Simulation summary

wurtzite GaN co-doped with Li (12.5% of cation sites) and Ti (25% of cation sites) (stress-free, single Ga30Ti12Li6N48 special quasirandom structure, lowest-barrier path found without constraints for polarization reversal in 48 formula units) was studied in LDA (remark: not checked against measurements), where its switching barrier equals 63.7 meV per formula unit.

Within HSE06 on r²SCAN+rVV10 geometries, polar orthorhombic HfO2 (space group 29) with a cation-site Ti fraction of 12.5% ((001) thin film, in-plane biaxial strain +2%, one Hf28Ti4O64 quasirandom supercell, homogeneous ferroelectric switching along the Pbcm path in which O²⁻ penetrates the cation planes) (remark: not checked against measurements) is found to have a switching barrier of 197.9 meV per formula unit.